Computed values

hydroxylated monoclinic HfO2(001), with 7.6 bridging OH per nm², Cl atom (in Cl2Hf; bonded to Hf, and to Hf of the surface; accepting an H bond from O) of the adsorbed product of the step O-H* + O-HfCl3* → (O)2HfCl2* + HCl (earlier: HfCl4 binds at O-H and loses Cl as HCl), coverage 0.95 per nm² by r2SCAN+rVV10 (remark: the product may have lower forms) -> bond length Cl-Hf 2.50 Å, bond length Cl-Hf (to the surface) 2.77 Å, hydrogen-bond length from H to its acceptor (accepted from O) 2.54 Å, height above the adsorbate-free surface's top heavy atom 1.3 Å